LaPd5 on diamond(110) by r2SCAN with HSE06 band edges (remark: this method failed its lab check) => n-type SBH 3.97 eV, p-type SBH 1.33 eV
W (110)/Ca-terminated CaZrO3 (010) by r2SCAN+rVV10 with HSE06 band edges => n-type SBH 1.24 eV
Cmcm YGe(001) on Cm AlGa3N4(010) [wurtzite (11-20)] by r2SCAN+rVV10 with HSE06 band edges (remark: this method failed a lab check: a barrier's change between two metals on one substrate) => n-type SBH 1.38 eV, p-type SBH 2.35 eV
trigonal PtSe2 (0001) contact on monoclinic MgGeO3 (11-1) by r2SCAN+rVV10 with HSE06 band edges (remark: this method failed a lab check: a barrier's change between two metals on one substrate) => n-type SBH 3.41 eV, p-type SBH 1.18 eV
Fm-3m Au(111) on P2/c ScNbO4(010) by r2SCAN+rVV10 with HSE06 band edges (remark: this method failed a lab check: a barrier's change between two metals on one substrate) => n-type SBH 1.75 eV, p-type SBH 3.38 eV
TiCr2 on InGaP2(001) by r2SCAN with HSE06 band edges (remark: this method failed its lab check) => n-type SBH 0.80 eV, p-type SBH 0.94 eV
W (110)/SrO (110) by r2SCAN+rVV10 with HSE06 band edges => n-type SBH 0.57 eV
InP (110)/Pd3B interface by r2SCAN with HSE06 band edges (remark: this method failed its lab check) => n-type SBH 0.26 eV, p-type SBH 1.07 eV
AlGaN2 (10-10)/MoN interface by r2SCAN with HSE06 band edges (remark: this method failed its lab check) => n-type SBH 1.82 eV, p-type SBH 2.37 eV
P42/nmc Nb4O5(101) on P21/c GeS2(001) by r2SCAN+rVV10 with HSE06 band edges (remark: this method failed a lab check: a barrier's change between two metals on one substrate) => n-type SBH 1.42 eV, p-type SBH 2.04 eV
Al0.8Si0.2O0.64N0.64/InGaAs2 insulator-semiconductor interface by r2SCAN with hybrid band edges (remark: a learned potential made the glass; this method failed its lab check) => ΔEc (Al0.8Si0.2O0.64N0.64 minus InGaAs2) 2.698 eV, ΔEv (barrier for holes from InGaAs2 into Al0.8Si0.2O0.64N0.64) 1.896 eV
CuS2 on AlP(110) by r2SCAN with HSE06 band edges (remark: this method failed its lab check) => n-type SBH 0.05 eV, p-type SBH 2.21 eV
Cu (111)/La-terminated La2SiO5 (010) by r2SCAN+rVV10 with HSE06 band edges => n-type SBH 2.54 eV
fcc Rh (111) contact on rhombohedral GaF3 (01-12) by r2SCAN+rVV10 with HSE06 band edges (remark: this method failed a lab check: a barrier's change between two metals on one substrate) => n-type SBH 0.49 eV, p-type SBH 7.27 eV
monolayer MoS2 on VSe2 by r2SCAN+rVV10 with HSE06 band edges (remark: this method failed a lab check: a barrier's change between two contacts, against spectra) => n-type SBH 0.973 eV, p-type SBH 1.104 eV
SiGe (100)/Pd3Pb interface by r2SCAN with HSE06 band edges (remark: this method failed its lab check) => n-type SBH 0.77 eV, p-type SBH 0.26 eV